DFT results

| Compound | Symmetry | Case | Method | Remark | Highest Γ-point phonon frequency [cm-1] |
|---|---|---|---|---|---|
| AlO6Pb2Ta | P4/mmm | - | MACE-MPA-0 (machine-learned potential) | without LO-TO splitting | 676 |
| GaLa3Pb2 | P-3m1 | - | PET-MAD-S 1.6 (machine-learned potential) | without LO-TO splitting | 98 |
| ZrSn3Se8 | R-3m | - | r2SCAN+D3(BJ) | without LO-TO splitting | 253 |
| BaGa2In2 | I4/mmm | - | r2SCAN | without LO-TO splitting | 208 |
| La2PtPdP2 | P-6m2 | -2% biaxial strain in the (0001) plane | r2SCAN | without LO-TO splitting | 305 |
| AgYSn2 | P4/mmm | - | HSE06 | without LO-TO splitting | 188 |
| As2Ca | Cmcm | - | SevenNet-0 (machine-learned potential) | doubtful: it relaxed to a cell whose proportions differ from the given one's by over 8%; without LO-TO splitting | 221 |
| AlIO6Ra | P312 | - | PBEsol | without LO-TO splitting | 692 |